Simulation summary

At the TM level, SbFeO3 [Pm, No. 6] (remark: not the ground state; doubtful) shows a hole mass (harmonic mean over directions) of 1.474 m_e.

According to GGA-PBEsol, Ca2BiNbO6 [C2/m, No. 12] has a hole mass (harmonic mean over directions) of 0.527 m_e, a shear modulus (Hill average) of 54.94 GPa, a Young's modulus (Hill average) of 145.7 GPa, a Poisson's ratio (Hill average) of 0.326 and a longitudinal speed of sound in a polycrystal of 6.074 km/s.

At the r²SCAN level, Ba2CdF6 [Immm, No. 71] (remark: doubtful) shows a hole mass (harmonic mean over directions) of 4.785 m_e.

At the r²SCAN level, Cd5S2SeTe2 [I-4m2] shows a hole mass (harmonic mean over directions) of 0.276 m_e.

According to MGGAC, MgPb2S2Se [I4/mmm, No. 139] has a hole mass (harmonic mean over directions) of 0.519 m_e and a median energy of the optical transitions of 4.332 eV.

According to WC, Na2SrPbI6 [R3, No. 146] has a hole mass (harmonic mean over directions) of 1.579 m_e.

According to GGA-PBEsol, LaLu3S4TeSe [P1, No. 1] (remark: doubtful) has a hole mass (harmonic mean over directions) of 0.789 m_e.

According to GGA-PBEsol, La7YSe12 [C2, No. 5] (remark: doubtful) has a hole mass (harmonic mean over directions) of 0.809 m_e.

At the AM05 level, Ba2AlVO6 [Fm-3m, No. 225] shows a hole mass (harmonic mean over directions) of 1.165 m_e.

At the WC level, KBrCl2 [R-3m, No. 166] shows a hole mass (harmonic mean over directions) of 1.702 m_e.

According to GGA-PBEsol, MgThN2 [Pmmn, No. 59] has a hole mass (harmonic mean over directions) of 1.116 m_e, a shear modulus (Hill average) of 56.03 GPa, a Young's modulus (Hill average) of 142.6 GPa, a Poisson's ratio (Hill average) of 0.272, a longitudinal speed of sound in a polycrystal of 4.842 km/s and a transverse speed of sound in a polycrystal of 2.708 km/s.

At the r²SCAN level, Ag2GeSiSe4 [Fmm2, No. 42] shows a hole mass (harmonic mean over directions) of 0.572 m_e.

At the GGA-PBEsol level, PbB2HfSe6 [R-3, No. 148] shows a hole mass (harmonic mean over directions) of 0.479 m_e, a shear modulus (Hill average) of 19.74 GPa, a Young's modulus (Hill average) of 52.37 GPa, an elastic constant C11 of 103.1 GPa and an elastic constant C12 of 46.82 GPa.

At the GGA-PBEsol level, ZnBi2TiO6 [R3, No. 146] (remark: doubtful) shows a hole mass (harmonic mean over directions) of 1.444 m_e.

According to rMS-RPBEl, TaAsO5 [P4/nmm] (remark: doubtful) has a hole mass (harmonic mean over directions) of 2.598 m_e.

According to r2SCAN+D4+SOC, Ag3PS4 [I-42m, No. 121] has a hole mass (harmonic mean over directions) of 0.732 m_e.

According to TM, Sr4SbTe2Cl [I4/mmm, No. 139] has a hole mass (harmonic mean over directions) of 0.441 m_e.

At the optPBE-vdW level, Mg2ZrS3O [Cm] shows a hole mass (harmonic mean over directions) of 0.696 m_e.

At the r²SCAN level, Mg3HfZr2N6 [C2/m] shows a hole mass (harmonic mean over directions) of 0.497 m_e and a highest zone-centre vibration of the computed cell of 648.1 cm⁻¹.

According to BEEF-vdW, K2TeCl4 [I4/mmm, No. 139] has a hole mass (harmonic mean over directions) of 3.475 m_e, a shear modulus (Hill average) of 5.83 GPa, a Young's modulus (Hill average) of 15.12 GPa, an elastic constant C11 of 28.55 GPa and an elastic constant C12 of 6.87 GPa.

According to PBEsol+D3(BJ), Mg2Cd3S4Se [R3m, No. 160] has a hole mass (harmonic mean over directions) of 0.420 m_e.

At the AM05 level, RbHg2InSe4 [I222, No. 23] (remark: doubtful) shows a hole mass (harmonic mean over directions) of 1.684 m_e.

At the mTASK level, Hf2N2Se [Immm, No. 71] shows a hole mass (harmonic mean over directions) of 0.512 m_e.

At the GGA-PBEsol level, AgPbSeI [R3m, No. 160] (remark: doubtful) shows a hole mass (harmonic mean over directions) of 0.360 m_e.

According to LDA, W2CrSe4Te2 [P3m1] (remark: not the ground state; doubtful) has a hole mass (harmonic mean over directions) of 1.554 m_e.

At the BEEF-vdW level, AlInNb2O8 [Cm] shows a hole mass (harmonic mean over directions) of 2.899 m_e.

According to GGA-PBEsol, Cs4H3F [I4/mmm] has a hole mass (harmonic mean over directions) of 0.595 m_e, a shear modulus (Hill average) of 8.29 GPa, a Young's modulus (Hill average) of 20.39 GPa, an elastic constant C11 of 30.16 GPa and an elastic constant C12 of 3.71 GPa.

According to GGA-PBEsol, Cs2Li2SeTe [P4mm, No. 99] has a hole mass (harmonic mean over directions) of 0.800 m_e, a shear modulus (Hill average) of 11.20 GPa, a Young's modulus (Hill average) of 28.01 GPa, an elastic constant C11 of 36.28 GPa and an elastic constant C12 of 8.50 GPa.

At the r²SCAN level, MgY2GeO6 [R-3] (remark: doubtful) shows a hole mass (harmonic mean over directions) of 1.164 m_e.

According to PBEsol+D3, I3F [Cmc21] has a hole mass (harmonic mean over directions) of 1.314 m_e.

According to GLLB-SC, BaMg2S3 [P-3m1, No. 164] has a hole mass (harmonic mean over directions) of 0.573 m_e.

According to GAM, ScAsO4 [Pbcn, No. 60] has a hole mass (harmonic mean over directions) of 4.326 m_e.